First-principles data

Within r²SCAN, a (010) slab of Al5Ge (aluminum germanide) (Cmmm, orthorhombic) is found to have a surface energy of 0.79 J/m².
Within r²SCAN, Sc2Ge2O7(331) (Fd-3m, cubic) is found to have a surface energy of 1.66 J/m².
Within r2SCAN+U+rVV10, the (221) surface of MgV5O10 (P1) (remark: may be polar) is found to have a surface energy of 1.08 J/m².
The (20-1) surface of HfTa3N6 (P21/m) was studied in r²SCAN, where its surface energy equals 1.37 J/m².
Within r2SCAN+rVV10, a (20-3) slab of Ac5Te7 (actinium telluride) (C2/m, monoclinic) is found to have a surface energy of 0.61 J/m².
A (10-10) slab of Zr6RhTe2 (zirconium rhodium telluride) (P-62m, hexagonal) was studied in r²SCAN, where its surface energy equals 1.28 J/m².
Within r²SCAN, a (101) slab of HfMoSi (hafnium molybdenum silicide) (Pnma, orthorhombic) is found to have a surface energy of 2.51 J/m².
A (111) slab of Co5Al4Si (cobalt aluminum silicide) (P4/mmm, tetragonal) was studied in r²SCAN, where its surface energy equals 2.33 J/m².
Within r²SCAN, a (241) slab of TaPd12In3 intermetallic (Cmmm, orthorhombic) is found to have a surface energy of 1.47 J/m².
Within r²SCAN, the (311) surface of MgCr2S4 (Fd-3m) is found to have a surface energy of 0.98 J/m².
Within r2SCAN+rVV10, Mg2SnGeN4(210) (Pc, monoclinic) (remark: may be polar) is found to have a surface energy of 2.01 J/m².
The (10-1) surface of Sr3In2UO9 (P21/c) was studied in r²SCAN, where its surface energy equals 1.10 J/m².